Relaxed structures from a DFT study of these cases, among others:
- the reaction 1/2 Cl2(g) → Cl(surface) on initially bare Si(111), with adatoms and rest atoms (2×2), after adsorbing 1.3 Cl per nm²
- the reaction Cl(g) → Cl(surface) on initially bare Si(111), with adatoms and rest atoms (2×2), after adsorbing 1.3 Cl per nm²
- the reaction HCl(g) → Cl(surface) + 1/2 H2(g) on initially bare Si(111), with adatoms and rest atoms (2×2), after adsorbing 1.3 Cl per nm²
- the removal of one surface atom as SiCl(g) on initially bare Si(111), with adatoms and rest atoms (2×2), after adsorbing 1.3 Cl per nm²
- the removal of one surface atom as SiCl2(g) on initially bare Si(111), with adatoms and rest atoms (2×2), after adsorbing 1.3 Cl per nm²
- the removal of one surface atom as Si(g) on bare Si(111), with adatoms and rest atoms (2×2)
- the reaction 1/2 Cl2(g) → Cl(surface) on initially bare Si(111), with adatoms and rest atoms (2×2), after adsorbing 2.6 Cl per nm²
- the reaction Cl(g) → Cl(surface) on initially bare Si(111), with adatoms and rest atoms (2×2), after adsorbing 2.6 Cl per nm²

They can include metastable forms and reference structures, such as a clean host or a free molecule. Learned potentials proposed many of the starting structures, and made any amorphous part.

The surface at one coverage (Cl2H12Si75), relaxed in r2SCAN+rVV10 with the first 36 atoms held:
89
Lattice="13.3149 0 0 -6.6574 11.531 0 0 0 29" pbc="T T F"
H 2.221 0.004 2
H 8.894 0.004 2.002
H 5.542 1.939 2.002
H 12.199 1.91 2.002
H 2.236 3.848 2.002
H 8.879 3.847 2
H -1.115 5.782 2.002
H 5.541 5.754 2.002
H -4.421 7.691 2.002
H 2.221 7.691 2
H -1.116 9.598 2.002
H 5.543 9.626 2.002
Si 2.219 0 3.497
Si 8.877 0 3.497
Si -1.11 1.922 3.497
Si 5.548 1.922 3.497
Si 2.219 3.844 3.497
Si 8.877 3.844 3.497
Si -1.11 5.766 3.497
Si 5.548 5.766 3.497
Si -4.438 7.687 3.497
Si 2.219 7.687 3.497
Si -1.11 9.609 3.497
Si 5.548 9.609 3.497
Si 0 0 4.282
Si 6.657 0 4.282
Si 3.329 1.922 4.282
Si 9.986 1.922 4.282
Si 0 3.844 4.282
Si 6.657 3.844 4.282
Si -3.329 5.766 4.282
Si 3.329 5.766 4.282
Si 0 7.687 4.282
Si 6.657 7.687 4.282
Si -3.329 9.609 4.282
Si 3.329 9.609 4.282
Si 0.065 0.001 6.626
Si 3.31 1.878 6.622
Si 9.954 1.978 6.626
Si 6.706 3.849 6.621
Si 9.958 5.727 6.622
Si 3.292 5.82 6.627
Si 0.065 7.683 6.627
Si 3.29 9.542 6.632
Si -3.348 9.654 6.621
Si 0.01 3.861 6.662
Si 6.643 7.684 6.663
Si 0.005 11.517 6.663
Si 4.434 3.853 7.121
Si -2.209 7.688 7.121
Si 4.435 11.525 7.072
Si 4.454 0.001 7.495
Si 1.106 1.941 7.484
Si 7.751 1.91 7.483
Si -2.2 3.85 7.484
Si 1.107 5.761 7.542
Si 7.76 5.779 7.495
Si 4.447 7.684 7.534
Si 1.102 9.615 7.534
Si 7.765 9.59 7.483
Si 4.428 11.513 9.345
Si 4.431 3.849 9.382
Si -2.211 7.684 9.382
Si 1.139 1.939 9.882
Si 7.749 1.929 9.879
Si -2.219 3.878 9.882
Si 7.749 5.772 9.891
Si 1.174 5.876 9.946
Si 4.29 7.657 9.943
Si 1.157 9.465 9.943
Si -5.533 9.597 9.879
Si -2.205 11.518 9.891
Si 12.136 1.802 10.48
Si 5.452 2.065 10.542
Si 2.375 3.884 10.539
Si 5.446 5.639 10.537
Si -1.152 5.921 10.539
Si -4.266 7.676 10.542
Si -1.168 9.457 10.537
Si 5.462 9.685 10.469
Si 2.328 11.495 10.469
Si 8.872 3.847 10.59
Si -4.433 11.529 10.59
Si 2.214 7.678 11.038
Si 4.431 11.519 11.768
Si 4.434 3.849 11.978
Si -2.212 7.686 11.978
Cl 8.881 3.83 12.677
Cl -4.452 11.528 12.677

The surface at one coverage (Cl4H12Si75), relaxed in r2SCAN+rVV10 with the first 36 atoms held:
91
Lattice="13.3149 0 0 -6.6574 11.531 0 0 0 29" pbc="T T F"
H 2.221 0.004 2
H 8.894 0.004 2.002
H 5.542 1.939 2.002
H 12.199 1.91 2.002
H 2.236 3.848 2.002
H 8.879 3.847 2
H -1.115 5.782 2.002
H 5.541 5.754 2.002
H -4.421 7.691 2.002
H 2.221 7.691 2
H -1.116 9.598 2.002
H 5.543 9.626 2.002
Si 2.219 0 3.497
Si 8.877 0 3.497
Si -1.11 1.922 3.497
Si 5.548 1.922 3.497
Si 2.219 3.844 3.497
Si 8.877 3.844 3.497
Si -1.11 5.766 3.497
Si 5.548 5.766 3.497
Si -4.438 7.687 3.497
Si 2.219 7.687 3.497
Si -1.11 9.609 3.497
Si 5.548 9.609 3.497
Si 0 0 4.282
Si 6.657 0 4.282
Si 3.329 1.922 4.282
Si 9.986 1.922 4.282
Si 0 3.844 4.282
Si 6.657 3.844 4.282
Si -3.329 5.766 4.282
Si 3.329 5.766 4.282
Si 0 7.687 4.282
Si 6.657 7.687 4.282
Si -3.329 9.609 4.282
Si 3.329 9.609 4.282
Si 9.963 1.975 6.622
Si -0.036 3.798 6.625
Si 6.629 3.793 6.615
Si -3.27 5.76 6.614
Si 3.386 5.773 6.622
Si -0.03 7.737 6.627
Si 6.623 7.735 6.614
Si 3.307 9.555 6.625
Si -6.599 11.529 6.627
Si 6.669 0.002 6.674
Si 3.324 1.933 6.673
Si -3.334 9.6 6.671
Si 11.096 0.001 7.115
Si 1.11 5.766 7.114
Si 7.768 5.766 7.079
Si 4.438 0 7.459
Si 1.106 1.93 7.504
Si 7.776 1.925 7.505
Si 11.091 3.846 7.537
Si 4.437 3.853 7.505
Si -2.229 7.679 7.506
Si 4.442 7.685 7.537
Si 1.119 9.611 7.504
Si 7.765 9.597 7.507
Si 7.78 5.788 9.308
Si 11.06 -0.001 9.378
Si 1.127 5.734 9.378
Si -2.221 11.528 9.834
Si 1.037 1.947 9.904
Si 7.824 1.974 9.908
Si 4.454 3.92 9.908
Si -2.214 7.607 9.909
Si 1.167 9.559 9.904
Si 7.695 9.574 9.91
Si 11.088 3.845 9.968
Si 4.444 7.682 9.968
Si 9.045 0.001 10.566
Si 12.063 1.755 10.556
Si 5.557 1.938 10.601
Si 2.136 3.99 10.565
Si 8.78 4.076 10.552
Si -0.895 5.728 10.553
Si 5.797 5.798 10.552
Si 2.146 7.481 10.554
Si 8.77 7.503 10.561
Si -1.102 9.586 10.601
Si 5.408 9.776 10.555
Si -4.462 11.526 10.601
Si 11.079 -0.001 12.004
Si 1.117 5.751 12.003
Si 7.774 5.776 11.969
Cl 2.182 -0.001 12.682
Cl 5.571 1.961 12.681
Cl -1.092 9.576 12.682
Cl 7.772 5.773 14.032

The surface at one coverage (Cl6H12Si75), relaxed in r2SCAN+rVV10 with the first 36 atoms held:
93
Lattice="13.3149 0 0 -6.6574 11.531 0 0 0 29" pbc="T T F"
H 2.221 0.004 2
H 8.894 0.004 2.002
H 5.542 1.939 2.002
H 12.199 1.91 2.002
H 2.236 3.848 2.002
H 8.879 3.847 2
H -1.115 5.782 2.002
H 5.541 5.754 2.002
H -4.421 7.691 2.002
H 2.221 7.691 2
H -1.116 9.598 2.002
H 5.543 9.626 2.002
Si 2.219 0 3.497
Si 8.877 0 3.497
Si -1.11 1.922 3.497
Si 5.548 1.922 3.497
Si 2.219 3.844 3.497
Si 8.877 3.844 3.497
Si -1.11 5.766 3.497
Si 5.548 5.766 3.497
Si -4.438 7.687 3.497
Si 2.219 7.687 3.497
Si -1.11 9.609 3.497
Si 5.548 9.609 3.497
Si 0 0 4.282
Si 6.657 0 4.282
Si 3.329 1.922 4.282
Si 9.986 1.922 4.282
Si 0 3.844 4.282
Si 6.657 3.844 4.282
Si -3.329 5.766 4.282
Si 3.329 5.766 4.282
Si 0 7.687 4.282
Si 6.657 7.687 4.282
Si -3.329 9.609 4.282
Si 3.329 9.609 4.282
Si 0.058 0.002 6.623
Si 3.301 1.874 6.623
Si 9.959 1.973 6.623
Si 6.715 3.845 6.623
Si 9.959 5.718 6.623
Si 3.301 5.816 6.623
Si 0.058 7.689 6.623
Si 3.301 9.562 6.623
Si -3.356 9.66 6.623
Si 6.659 0.002 6.666
Si 0.001 3.845 6.666
Si 6.659 7.689 6.666
Si 11.097 0.002 7.093
Si 4.439 3.845 7.093
Si -2.218 7.689 7.093
Si 4.454 0.002 7.512
Si 1.104 1.936 7.512
Si 7.761 1.911 7.512
Si -2.204 3.845 7.512
Si 1.104 5.755 7.512
Si 7.761 5.779 7.512
Si 4.454 7.689 7.512
Si 1.104 9.623 7.512
Si 7.761 9.598 7.512
Si 11.098 0.004 9.322
Si 4.441 3.847 9.322
Si -2.217 7.691 9.322
Si 4.448 0.003 9.922
Si 1.108 1.931 9.922
Si 7.765 1.918 9.922
Si -2.209 3.846 9.922
Si 1.107 5.761 9.922
Si 7.765 5.775 9.922
Si 4.448 7.69 9.922
Si 1.108 9.619 9.922
Si 7.765 9.605 9.922
Si 2.221 0.003 10.615
Si 9.087 0.003 10.563
Si 12.103 1.744 10.563
Si 5.445 2.105 10.563
Si 2.43 3.846 10.563
Si 8.879 3.846 10.615
Si 5.446 5.588 10.563
Si -1.212 5.949 10.563
Si -4.227 7.69 10.563
Si 2.221 7.69 10.615
Si -1.212 9.432 10.563
Si 5.445 9.793 10.563
Si 11.097 0.003 11.987
Si 4.44 3.847 11.987
Si -2.218 7.691 11.987
Cl 2.222 0.002 12.699
Cl 8.88 3.846 12.699
Cl 2.222 7.69 12.699
Cl 11.095 0.006 14.044
Cl 4.438 3.85 14.044
Cl -2.22 7.694 14.044

The surface at one coverage (Cl8H12Si75), relaxed in r2SCAN+rVV10 with the first 36 atoms held:
95
Lattice="13.3149 0 0 -6.6574 11.531 0 0 0 29" pbc="T T F"
H 2.221 0.004 2
H 8.894 0.004 2.002
H 5.542 1.939 2.002
H 12.199 1.91 2.002
H 2.236 3.848 2.002
H 8.879 3.847 2
H -1.115 5.782 2.002
H 5.541 5.754 2.002
H -4.421 7.691 2.002
H 2.221 7.691 2
H -1.116 9.598 2.002
H 5.543 9.626 2.002
Si 2.219 0 3.497
Si 8.877 0 3.497
Si -1.11 1.922 3.497
Si 5.548 1.922 3.497
Si 2.219 3.844 3.497
Si 8.877 3.844 3.497
Si -1.11 5.766 3.497
Si 5.548 5.766 3.497
Si -4.438 7.687 3.497
Si 2.219 7.687 3.497
Si -1.11 9.609 3.497
Si 5.548 9.609 3.497
Si 0 0 4.282
Si 6.657 0 4.282
Si 3.329 1.922 4.282
Si 9.986 1.922 4.282
Si 0 3.844 4.282
Si 6.657 3.844 4.282
Si -3.329 5.766 4.282
Si 3.329 5.766 4.282
Si 0 7.687 4.282
Si 6.657 7.687 4.282
Si -3.329 9.609 4.282
Si 3.329 9.609 4.282
Si 3.373 1.885 6.573
Si 6.686 3.849 6.616
Si -0.021 3.886 6.598
Si 3.316 5.804 6.608
Si -0.014 7.713 6.631
Si 6.634 11.501 6.614
Si 6.658 0.007 6.651
Si 9.988 1.917 6.653
Si 9.979 5.753 6.667
Si 6.659 7.678 6.656
Si -3.329 9.624 6.656
Si 3.349 9.598 6.677
Si 1.124 1.934 7.142
Si 4.428 3.852 7.219
Si 1.098 5.796 7.393
Si -2.231 7.69 7.438
Si 1.116 9.617 7.441
Si 7.764 9.609 7.449
Si 4.449 0.005 7.5
Si 11.1 0.01 7.488
Si 7.765 1.928 7.451
Si -2.206 3.825 7.467
Si 7.755 5.759 7.485
Si 4.457 7.661 7.509
Si 1.132 1.911 9.402
Si 4.376 3.794 9.482
Si 1.071 5.773 9.734
Si 7.731 1.962 9.82
Si -2.119 3.787 9.85
Si -2.265 7.702 9.803
Si 1.109 9.622 9.806
Si 7.724 9.64 9.819
Si 11.149 0.008 9.882
Si 4.416 0.09 9.899
Si 7.695 5.699 9.873
Si 4.456 7.536 9.913
Si 2.198 3.824 10.393
Si 2.139 0.096 10.52
Si 8.875 0.04 10.579
Si -0.852 1.891 10.603
Si 5.497 2.08 10.61
Si 8.952 3.823 10.571
Si -1.12 5.786 10.551
Si 2.203 7.665 10.56
Si 8.811 7.682 10.574
Si 5.514 9.539 10.604
Si -1.14 9.645 10.581
Si 5.44 5.465 10.705
Si 1.297 1.822 11.945
Si 4.822 3.604 12.354
Cl 8.827 0.038 12.649
Cl 8.988 3.805 12.639
Cl -1.057 5.755 12.619
Cl 2.182 7.64 12.631
Cl 8.841 7.714 12.644
Cl -1.146 9.646 12.651
Cl 5.581 9.612 12.676
Si 2.413 3.77 12.777
Cl 5.811 3.554 14.164

The surface at one coverage (Cl12H12Si75), relaxed in r2SCAN+rVV10 with the first 36 atoms held:
99
Lattice="13.3149 0 0 -6.6574 11.531 0 0 0 29" pbc="T T F"
H 2.221 0.004 2
H 8.894 0.004 2.002
H 5.542 1.939 2.002
H 12.199 1.91 2.002
H 2.236 3.848 2.002
H 8.879 3.847 2
H -1.115 5.782 2.002
H 5.541 5.754 2.002
H -4.421 7.691 2.002
H 2.221 7.691 2
H -1.116 9.598 2.002
H 5.543 9.626 2.002
Si 2.219 0 3.497
Si 8.877 0 3.497
Si -1.11 1.922 3.497
Si 5.548 1.922 3.497
Si 2.219 3.844 3.497
Si 8.877 3.844 3.497
Si -1.11 5.766 3.497
Si 5.548 5.766 3.497
Si -4.438 7.687 3.497
Si 2.219 7.687 3.497
Si -1.11 9.609 3.497
Si 5.548 9.609 3.497
Si 0 0 4.282
Si 6.657 0 4.282
Si 3.329 1.922 4.282
Si 9.986 1.922 4.282
Si 0 3.844 4.282
Si 6.657 3.844 4.282
Si -3.329 5.766 4.282
Si 3.329 5.766 4.282
Si 0 7.687 4.282
Si 6.657 7.687 4.282
Si -3.329 9.609 4.282
Si 3.329 9.609 4.282
Si -0.005 0.01 6.621
Si 6.657 0.002 6.634
Si 3.329 1.923 6.633
Si 9.986 1.921 6.634
Si 0.002 3.844 6.634
Si 6.66 3.845 6.634
Si -3.328 5.766 6.633
Si 3.329 5.768 6.633
Si 0 7.687 6.633
Si 6.653 7.679 6.622
Si -3.317 9.61 6.621
Si 3.329 9.61 6.633
Si -5.547 9.61 7.346
Si 4.438 0.002 7.424
Si 11.096 0 7.423
Si 1.111 1.923 7.424
Si 7.768 1.923 7.424
Si -2.218 3.843 7.419
Si 4.44 3.846 7.419
Si 1.11 5.767 7.424
Si 7.769 5.766 7.424
Si -2.219 7.687 7.423
Si 4.438 7.689 7.423
Si 1.109 9.61 7.419
Si -5.548 9.61 9.664
Si 1.113 1.911 9.782
Si 7.767 1.923 9.785
Si -2.218 3.844 9.777
Si 4.439 3.845 9.777
Si 1.11 5.766 9.785
Si 7.771 5.778 9.782
Si -2.23 7.691 9.782
Si 4.447 7.697 9.782
Si 1.109 9.61 9.777
Si -2.23 11.529 9.782
Si 4.447 11.523 9.782
Si -1.107 1.919 10.543
Si 5.542 1.917 10.544
Si 2.218 3.837 10.543
Si 8.875 3.852 10.543
Si -1.115 5.772 10.543
Si 5.55 5.77 10.543
Si 2.227 7.691 10.543
Si -1.113 9.61 10.543
Si 2.227 11.53 10.544
Si -4.452 7.713 10.555
Si 5.577 9.61 10.554
Si -4.452 11.507 10.554
Cl -1.096 1.901 12.613
Cl 5.51 1.896 12.609
Cl 2.216 3.798 12.609
Cl 8.873 3.891 12.608
Cl -1.148 5.794 12.609
Cl 5.561 5.788 12.613
Cl 2.263 7.708 12.608
Cl -1.134 9.61 12.613
Cl 2.262 11.512 12.609
Si -4.865 8.43 12.729
Si 6.404 9.61 12.729
Si -4.866 10.791 12.729
Cl 2.384 0.291 14.39
Cl -4.271 7.4 14.391
Cl 5.216 9.609 14.391

The surface at one coverage (Cl16H12Si75), relaxed in r2SCAN+rVV10 with the first 36 atoms held:
103
Lattice="13.3149 0 0 -6.6574 11.531 0 0 0 29" pbc="T T F"
H 2.221 0.004 2
H 8.894 0.004 2.002
H 5.542 1.939 2.002
H 12.199 1.91 2.002
H 2.236 3.848 2.002
H 8.879 3.847 2
H -1.115 5.782 2.002
H 5.541 5.754 2.002
H -4.421 7.691 2.002
H 2.221 7.691 2
H -1.116 9.598 2.002
H 5.543 9.626 2.002
Si 2.219 0 3.497
Si 8.877 0 3.497
Si -1.11 1.922 3.497
Si 5.548 1.922 3.497
Si 2.219 3.844 3.497
Si 8.877 3.844 3.497
Si -1.11 5.766 3.497
Si 5.548 5.766 3.497
Si -4.438 7.687 3.497
Si 2.219 7.687 3.497
Si -1.11 9.609 3.497
Si 5.548 9.609 3.497
Si 0 0 4.282
Si 6.657 0 4.282
Si 3.329 1.922 4.282
Si 9.986 1.922 4.282
Si 0 3.844 4.282
Si 6.657 3.844 4.282
Si -3.329 5.766 4.282
Si 3.329 5.766 4.282
Si 0 7.687 4.282
Si 6.657 7.687 4.282
Si -3.329 9.609 4.282
Si 3.329 9.609 4.282
Si 3.326 1.915 6.615
Si 10.005 1.904 6.642
Si -0.002 3.853 6.616
Si 6.667 3.852 6.632
Si -3.33 5.779 6.629
Si 3.325 5.771 6.628
Si -0.021 7.693 6.639
Si 6.671 7.697 6.638
Si -3.34 9.608 6.64
Si 3.34 9.623 6.626
Si 0.007 11.529 6.612
Si 6.659 11.524 6.641
Si 1.103 1.933 7.387
Si 7.774 1.915 7.387
Si 4.434 3.835 7.379
Si -2.221 3.853 7.388
Si 1.1 5.774 7.408
Si 7.778 5.774 7.44
Si 4.443 7.699 7.39
Si 1.118 9.61 7.388
Si -2.207 11.528 7.387
Si -2.242 7.697 7.467
Si -5.548 9.617 7.476
Si 4.461 11.515 7.488
Si 1.098 1.935 9.727
Si 7.767 1.901 9.727
Si 4.418 3.804 9.718
Si 11.092 3.841 9.728
Si 4.442 7.685 9.731
Si 1.116 9.608 9.73
Si -2.206 11.518 9.729
Si 1.087 5.764 9.761
Si 7.783 5.779 9.808
Si -2.274 7.689 9.851
Si 7.747 9.592 9.859
Si 4.472 11.47 9.887
Si 5.524 5.731 10.415
Si 2.238 0.04 10.482
Si -1.109 1.939 10.53
Si 5.556 1.91 10.513
Si 8.879 3.808 10.497
Si 2.209 3.851 10.523
Si -1.134 5.765 10.548
Si 2.219 7.683 10.489
Si -1.091 9.608 10.521
Si 2.223 11.521 10.539
Si 8.83 7.688 10.745
Si 5.544 9.503 10.739
Cl 2.458 0.403 12.496
Cl 8.948 3.601 12.542
Cl 5.403 5.748 12.478
Cl 5.623 1.978 12.572
Cl -1.068 2.223 12.568
Cl 2.225 3.942 12.583
Cl -1.192 5.831 12.613
Cl 2.22 7.728 12.555
Cl -0.937 9.701 12.572
Cl 2.252 11.495 12.601
Si 8.19 7.944 13.071
Si 6.025 9.041 13.077
Cl 6.353 10.912 13.896
Cl -3.828 9.128 14.109
Cl 8.138 6.247 14.21
Si 4.81 8.334 15.013
Cl 4.026 6.471 15.255
Cl 3.314 9.665 15.391
Cl 6.246 8.537 16.454

The surface at one coverage (Cl18H12Si75), relaxed in r2SCAN+rVV10 with the first 36 atoms held:
105
Lattice="13.3149 0 0 -6.6574 11.531 0 0 0 29" pbc="T T F"
H 2.221 0.004 2
H 8.894 0.004 2.002
H 5.542 1.939 2.002
H 12.199 1.91 2.002
H 2.236 3.848 2.002
H 8.879 3.847 2
H -1.115 5.782 2.002
H 5.541 5.754 2.002
H -4.421 7.691 2.002
H 2.221 7.691 2
H -1.116 9.598 2.002
H 5.543 9.626 2.002
Si 2.219 0 3.497
Si 8.877 0 3.497
Si -1.11 1.922 3.497
Si 5.548 1.922 3.497
Si 2.219 3.844 3.497
Si 8.877 3.844 3.497
Si -1.11 5.766 3.497
Si 5.548 5.766 3.497
Si -4.438 7.687 3.497
Si 2.219 7.687 3.497
Si -1.11 9.609 3.497
Si 5.548 9.609 3.497
Si 0 0 4.282
Si 6.657 0 4.282
Si 3.329 1.922 4.282
Si 9.986 1.922 4.282
Si 0 3.844 4.282
Si 6.657 3.844 4.282
Si -3.329 5.766 4.282
Si 3.329 5.766 4.282
Si 0 7.687 4.282
Si 6.657 7.687 4.282
Si -3.329 9.609 4.282
Si 3.329 9.609 4.282
Si 0.016 0.008 6.606
Si 6.631 0.007 6.619
Si 9.989 1.906 6.599
Si -0.014 3.856 6.603
Si 6.668 3.875 6.645
Si 3.346 5.754 6.641
Si 0.008 7.697 6.618
Si 6.639 7.679 6.649
Si -3.32 9.587 6.628
Si 3.35 1.922 6.656
Si -3.338 5.793 6.663
Si 3.324 9.586 6.65
Si 1.107 1.949 7.364
Si 7.772 1.926 7.35
Si 11.075 3.835 7.358
Si 1.112 5.764 7.368
Si 1.084 9.631 7.404
Si 7.765 9.609 7.371
Si 4.455 11.519 7.364
Si 4.462 3.848 7.481
Si 7.762 5.79 7.516
Si -2.177 7.7 7.473
Si 4.431 7.665 7.5
Si -2.235 11.494 7.452
Si 7.785 1.927 9.674
Si 1.097 1.962 9.694
Si 11.074 3.823 9.685
Si 1.106 5.757 9.701
Si -5.552 9.621 9.703
Si 4.474 11.525 9.695
Si 1.051 9.652 9.755
Si -2.225 11.454 9.83
Si 4.478 3.858 9.874
Si 7.758 5.806 9.931
Si 4.432 7.647 9.906
Si -2.12 7.741 9.862
Si 8.916 0.007 10.419
Si 5.582 1.853 10.444
Si 2.163 0.044 10.466
Si 12.198 1.923 10.495
Si 8.878 3.824 10.518
Si 2.218 3.858 10.511
Si -1.112 5.701 10.474
Si 2.136 7.712 10.467
Si -4.363 7.78 10.521
Si 5.562 9.612 10.523
Si 5.551 5.753 10.84
Si -1.051 9.65 10.879
Cl 1.818 0.284 12.477
Cl 5.852 1.512 12.458
Cl 12.112 1.875 12.55
Cl -1.164 5.307 12.49
Cl 1.648 7.741 12.477
Cl -4.125 8.263 12.517
Cl 2.403 11.488 12.474
Cl 8.895 3.604 12.568
Cl 2.12 3.93 12.569
Cl 5.653 9.695 12.579
Si 5.555 5.729 13.293
Si -0.912 9.759 13.439
Cl 7.374 6.243 14.026
Cl 4.234 7.048 14.079
Cl 5.101 3.962 14.18
Cl -1.165 7.877 14.217
Cl -2.508 10.802 14.205
Si 0.614 10.546 15.131
Cl 2.456 9.677 15.222
Cl 7.49 1.04 15.254
Cl -0.349 9.985 16.843

The surface at one coverage (Cl24H12Si75), relaxed in r2SCAN+rVV10 with the first 36 atoms held:
111
Lattice="13.3149 0 0 -6.6574 11.531 0 0 0 29" pbc="T T F"
H 2.221 0.004 2
H 8.894 0.004 2.002
H 5.542 1.939 2.002
H 12.199 1.91 2.002
H 2.236 3.848 2.002
H 8.879 3.847 2
H -1.115 5.782 2.002
H 5.541 5.754 2.002
H -4.421 7.691 2.002
H 2.221 7.691 2
H -1.116 9.598 2.002
H 5.543 9.626 2.002
Si 2.219 0 3.497
Si 8.877 0 3.497
Si -1.11 1.922 3.497
Si 5.548 1.922 3.497
Si 2.219 3.844 3.497
Si 8.877 3.844 3.497
Si -1.11 5.766 3.497
Si 5.548 5.766 3.497
Si -4.438 7.687 3.497
Si 2.219 7.687 3.497
Si -1.11 9.609 3.497
Si 5.548 9.609 3.497
Si 0 0 4.282
Si 6.657 0 4.282
Si 3.329 1.922 4.282
Si 9.986 1.922 4.282
Si 0 3.844 4.282
Si 6.657 3.844 4.282
Si -3.329 5.766 4.282
Si 3.329 5.766 4.282
Si 0 7.687 4.282
Si 6.657 7.687 4.282
Si -3.329 9.609 4.282
Si 3.329 9.609 4.282
Si 0.015 0.054 6.576
Si 9.993 1.895 6.6
Si 0.008 3.863 6.633
Si 6.733 3.858 6.649
Si 3.318 5.775 6.592
Si 6.691 7.701 6.618
Si -3.365 9.588 6.626
Si 6.701 -0.001 6.671
Si 3.355 1.931 6.662
Si 9.976 5.755 6.651
Si -0.027 7.691 6.665
Si 3.347 9.605 6.666
Si 4.509 3.889 7.334
Si 11.154 0.001 7.413
Si 1.118 1.961 7.429
Si 11.096 3.805 7.37
Si 4.486 7.657 7.353
Si 7.709 9.68 7.404
Si -2.207 11.482 7.351
Si 7.816 1.931 7.513
Si 1.093 5.776 7.471
Si 7.77 5.8 7.502
Si -2.265 7.68 7.469
Si 1.112 9.582 7.484
Si 4.359 4.615 9.529
Si 10.684 3.411 9.635
Si 4.367 7.054 9.597
Si 8.758 1.987 9.72
Si 7.128 10.036 9.681
Si -2.363 11.289 9.656
Si 4.944 11.3 9.734
Si 1.132 2.071 9.792
Si -2.65 7.734 9.817
Si 1.217 5.767 9.863
Si 7.797 5.991 9.896
Si 1.086 9.569 9.869
Cl 5.166 1.535 10.314
Si 2.088 0.051 10.391
Si 8.366 8.188 10.381
Si 2.406 3.902 10.462
Si 2.331 7.665 10.509
Si 2.647 11.273 10.464
Si -1.093 1.923 10.647
Si 10.007 5.473 10.585
Si -1.257 9.475 10.74
Si 5.748 5.739 10.996
Cl -0.405 5.649 11.181
Cl 7.787 2.788 11.381
Cl 2.46 0.116 12.425
Cl 2.835 3.81 12.468
Cl 2.699 7.479 12.53
Cl -4.716 8.179 12.452
Cl 2.542 11.26 12.523
Cl 10.228 5.178 12.616
Si 12.135 1.582 13.048
Cl 5.832 11.072 13.105
Si -1.359 9.838 13.151
Cl 5.873 0.263 13.408
Si 5.604 5.927 13.431
Cl 0.432 2.472 13.95
Cl 5.663 7.918 13.927
Cl 0.141 8.614 13.853
Cl 7.358 5.049 14.033
Cl 8.641 2.013 14.771
Si 10.666 2.075 14.886
Si -2.77 9.414 15.046
Si 4.264 5.03 15.186
Cl 4.418 2.998 15.259
Cl 2.31 5.58 15.321
Cl -2.939 7.406 15.344
Cl -4.617 10.236 15.278
Cl -2.175 3.913 15.635
Cl 11.258 0.654 16.227
Cl -1.605 10.202 16.528
Cl 5.212 5.788 16.825
